Calculated properties

According to HSEsol, a 2D sheet of SnP₂O₆F₂ (P-3, #147) (1 layer) has an ionization potential of 9.95 eV.
At the MACE-MPA-0 (machine-learned potential) level, a neutral gallium monovacancy (site 4 of 7) in Ga₇P₆Sb (R3m, #160) (42-atom cell, from the pure elements) shows a formation energy of 2.96 eV.
At the hybrid DFT (HSE06) level, the (100) surface of HfZr2Ga2 (P4/mbm) (10.8 Å film) shows a work function of 3.81 eV.
At the PET-MAD-S 1.6 (machine-learned potential) level, Al₇P₄Sb₂As (P1, #1) shows a formation energy of -0.54 eV per atom.
According to HSE12, the (11-20) surface of Cd4HgS2Se3 (R3m) (8.5 Å film) has an ionization potential of 6.47 eV.
According to hybrid DFT (HSE06), a palladium dopant on a mercury site in stannite-type Cu₂HgSnTe₄ (1 in 4) has a substitution energy of 0.60 eV.
According to DFT (r2SCAN), In5Ga2As7 (Cm) has a theoretical gap between filled and empty levels of 0.048 eV.
According to hybrid DFT (HSE06), intermetallic Ir₆CoGa₅ (Immm, #71) has a theoretical band gap of 0.00 eV.